1. methylated amorphous SiO2 (a model of SiOCH), with 2.8 Si-CH3 and 1.4 OH per nm², benzaldehyde adsorbed, 1.45 nm² cell: optB88-vdW//r2SCAN+rVV10 (remark: not checked against measurements; a lower, reacted state exists; one patch of a glass that a learned potential made; the slab may have a lower form) molecular adsorption energy (negative if bound) -1.01 eV
2. clean ruthenium (0001) surface, HfI4 adsorbed on a full inhibitor layer of pyridine (bound by pyridine → pyridine*; 2.5 per nm²), 1.57 nm² surface unit cell: r2SCAN+rVV10 (remark: not checked against measurements) molecular adsorption energy (negative if bound) -0.72 eV
3. clean molybdenum (110) surface, MoOF4 adsorbed on a full inhibitor layer of acetylacetone (enol) (bound by Hacac → C5H7O2* + ½ H2; 3.3 per nm²), less one molecule per cell,, 1.54 nm² surface unit cell: r2SCAN+rVV10 (remark: not checked against measurements) molecular adsorption energy (negative if bound) -3.30 eV
4. clean tungsten (110) surface, H2O adsorbed on a full inhibitor layer of 2,2,6,6-tetramethyl-3,5-heptanedione (enol) (bound by Hthd → C11H19O2* + ½ H2; 1.3 per nm²), 1.48 nm² surface unit cell: rev-vdW-DF2//r2SCAN+rVV10 (remark: r2SCAN+rVV10 missed its lab check on layers' densities and losses) molecular adsorption energy (negative if bound) -0.55 eV
5. amorphous Al₂O₃ film surface with an areal OH density of 7.2/nm², MoO2Cl2 adsorbed on a full inhibitor layer of CF3COOH (bound by CF3COOH + OH* → C2O2F3* + H2O; 3.6 per nm²), less one molecule per cell,, 1.11 nm² surface unit cell: rev-vdW-DF2//r2SCAN+rVV10 (remark: not checked against measurements; one patch of a glass that a learned potential made; the slab has a lower form) molecular adsorption energy (negative if bound) -0.92 eV
6. amorphous Si3N4 with 4.3 NH2 and 4.3 NH per nm², tetrakis(dimethylamido)hafnium adsorbed on a full inhibitor layer of 1,2,4-triazole (bound by triazole + NH2* → C2H2N3* + NH3; 3.4 per nm²), 1.16 nm² cell: r2SCAN+rVV10 (remark: not checked against measurements; one patch of a glass that a learned potential made; the slab has a lower form) molecular adsorption energy (negative if bound) -1.17 eV
7. amorphous TiO₂ film surface with an areal OH density of 4.1/nm², bis(ethylcyclopentadienyl)ruthenium adsorbed on a full inhibitor layer of aniline (bound by aniline + OH* → C6H6N* + H2O; 2.7 per nm²), less one molecule per cell,, 1.46 nm² surface unit cell: rev-vdW-DF2//r2SCAN+rVV10 (remark: not checked against measurements; one patch of a glass that a learned potential made) molecular adsorption energy (negative if bound) -1.01 eV
8. amorphous HfO₂ film surface with an areal OH density of 6.7/nm², dichlorobis(cyclopentadienyl)hafnium adsorbed, 1.19 nm² surface unit cell: optB88-vdW//r2SCAN+rVV10 (remark: not checked against measurements; one patch of a glass that a learned potential made) molecular adsorption energy (negative if bound) -1.50 eV
9. bare Cu(111), benzaldehyde adsorbed, 0.88 nm² cell: RPBE//r2SCAN+rVV10 (remark: not checked against measurements) molecular adsorption energy (negative if bound) 1.53 eV